DFT results

gaseous GeMe(NMe2)⁺, doublet, cation of: (dimethylamido)(methyl)germanium by ωB97X-D3(BJ) -> Hirshfeld partial charge on germanium 0.64 e, charge on the methyl ligand from Hirshfeld population analysis 0.15 e, net charge on the dimethylamino ligand from Hirshfeld population analysis 0.21 e, Hirshfeld ρ<sub>s</sub>(Ge) 0.70, methyl Hirshfeld spin population 0.22, Hirshfeld spin density on the NMe2 ligand 0.08
gaseous GeMe(OMe)2⁻, singlet, anion of: dimethoxo(methyl)germanium by ωB97X-D3(BJ) -> Hirshfeld partial charge on germanium 0.04 e, charge on the methyl ligand from Hirshfeld population analysis -0.26 e, Hirshfeld charge per OMe ligand -0.39 e